Calculated properties

Compound, Symmetry, System, Method, Result
PbCu2O2, C2/c, temperature: 300, "Boltzmann equation in PET-MAD, on a structure that the potential relaxed and DFT didn't", share of the lattice thermal conductivity that is tunnelling between modes at 300 K by the Boltzmann equation in a learned potential 4.90 %; share of the heat-carrying phonons' scattering that is by four-phonon collisions at 300 K by the Boltzmann equation in a learned potential 18.1 %; free path beyond which half of the heat is carried at 300 K by the Boltzmann equation in a learned potential 21.3 nm; lattice thermal conductivity along a at 300 K by the Boltzmann equation in a learned potential 2.76 W/(m K); lattice thermal conductivity along b at 300 K by the Boltzmann equation in a learned potential 2.95 W/(m K); lattice thermal conductivity along c at 300 K by the Boltzmann equation in a learned potential 2.83 W/(m K)
NaIn3S5, #55, -, r²SCAN, formation energy -0.9 eV per atom
BaMgNi2O6 (2-1-16), #148, no spin, r²SCAN, ionization energy 5.2 eV
BaPb2, #194, -, r²SCAN, bulk modulus 31 GPa